DFT results

Compound, Symmetry, Case, Theory, Remark, E_f [eV]
Sn₂GeSeTe₂, P3m1, "neutral selenium self-interstitial, 24-atom supercell, referenced to the pure elements", DFT (LDA), -, 1.8
PbZr₃O₄F₆, Fm-3m, "neutral zirconium monovacancy, 28-atom supercell, referenced to the pure elements", DFT-PBE, doubtful: it includes the strain energy of another functional's geometry, 16.4
WMoS₂Te₂, P-6m2, "neutral tellurium antisite on the sulfur site, 24-atom supercell, referenced to the pure elements", DFT (LDA), doubtful: it includes the strain energy of another functional's geometry, 1.3
Ga2Al2As3Sb, R3m, "neutral As vacancy (next to 4 Al), 32-atom cell, from the pure elements", SevenNet-l3i5+D3(BJ) (machine-learned potential), -, 3.5
hexagonal tungsten mononitride, P-6m2, "neutral carbon interstitial defect, W-rich case, periodic cell with 36 atoms", MACE-MPA-0 (machine-learned potential), -, 4.7
famatinite Cu₃SbS₄, -, "neutral copper monovacancy (site 1 of 2), 32-atom supercell, referenced to the pure elements", DFT-r2SCAN, -, 0.7
WVS₂Se₂, P3m1, "neutral selenium antisite on the sulfur site (next to 3 V), 24-atom supercell, referenced to the pure elements", PET-OMat-S (machine-learned potential), doubtful: it includes the strain energy of another functional's geometry, 0.4
Ti₆CN₅, Cmmm, "neutral titanium monovacancy (site 4 of 4), 24-atom supercell, referenced to the pure elements", PET-OMAD-S (machine-learned potential), -, 5.0
CdZnSeTe, R3m, "neutral cadmium antisite on the tellurium site, 28-atom supercell, referenced to the pure elements", DFT-PBE, doubtful: it includes the strain energy of another functional's geometry, 3.5
SrCuSb, P63/mmc, "neutral Cu interstitial, 24-atom cell, from the pure elements", PET-MAD-S 1.6 (machine-learned potential), -, 1.5
NbSnS₃Se, P3m1, "neutral sulfur monovacancy (site 1 of 3), 24-atom supercell, referenced to the pure elements", r2SCAN+rVV10, doubtful: it includes the strain energy of another functional's geometry, 2.1
TaMoS4, P-6m2, "neutral Mo-on-Ta antisite, 24-atom cell, from the pure elements", PBE+D3(BJ), -, 0.4
Sc2InAlO6, R3, "neutral In vacancy, 40-atom cell, from the pure elements", SevenNet-l3i5 (machine-learned potential), -, 6.2
Hg₂STe, P6₃mc, "neutral sulfur monovacancy, 32-atom supercell, referenced to the pure elements", DFT-r2SCAN, doubtful, 1.0
InAlPSb, Pmm2, "neutral Sb vacancy, 32-atom cell, from the pure elements", PET-OMat-S (machine-learned potential), -, 1.7
PbPd₂As₂, P4/nmm, "neutral lead monovacancy, 30-atom supercell, referenced to the pure elements", SCAN, doubtful: it includes the strain energy of another functional's geometry, 1.0